Calculated properties

compound  space group  case  method  remark  result
TiMoPtSi3  Amm2  +2.4% uniaxial strain along [001]  PET-OMAD-S (machine-learned potential)  -  cell volume per atom 14.3 A^3/atom
CeFeGe2  Cmcm, No. 63  using the CeFeSi2 cell parameters  r2SCAN meta-GGA  -  average nearest-neighbour interatomic distance 2.461 Å; d_avg (Ge site to first-shell neighbours) 2.360 Å
MgCd5Te6  C222, No. 21  -  GLLB-SC  -  CBM effective mass 0.11 m0
Pt7Pd2  P-62m  -  HSE06 hybrid DFT  -  calculated electronic band gap 0.00 eV
YScIn2N4  R3m, No. 160  +3% (0001) biaxial strain  DFT (PBEsol)  -  cell volume per atom 13.2 A^3/atom
CO2  Pnma  at 0.5 GPa  HSE06+D3  -  CBM effective mass 0.74 m0
La6BiSbO6  Cm, No. 8  -  HSE06 hybrid DFT  -  cell volume per atom 22.2 A^3/atom
YHf2NbO8  I-4m2, No. 119  -  DFT (PBEsol)  doubtful  hole conductivity effective mass (directional harmonic mean) 4.178 m0
Sc4CoPt2Pd  R-3m  -  MACE-MPA-0 (machine-learned potential)  -  elastic stiffness coefficient c44 40.10 GPa; Voigt-Reuss-Hill Poisson ratio ν_VRH 0.345; polycrystalline longitudinal sound velocity 4.491 km/s; shear sound speed (polycrystalline) 2.182 km/s; Debye characteristic temperature from elastic data 282.6 K
MgCo2Si  Fm-3m, No. 225  -  DFT-LDA  -  DOS within ~0.2 eV of EF 0.513 states/eV per atom; mean Fermi speed 2.860 10⁵ m/s
CuSn2Sb3  Cm, No. 8  -  DFT (PBEsol)  -  heat of formation 0.07 eV atom⁻¹
RuSn2  P4/mmm, No. 123  -  MACE-MPA-0 (machine-learned potential)  -  elastic stiffness coefficient c44 12.22 GPa; Voigt-Reuss-Hill Poisson ratio ν_VRH 0.373; polycrystalline longitudinal sound velocity 3.766 km/s; shear sound speed (polycrystalline) 1.692 km/s; Debye characteristic temperature from elastic data 206.1 K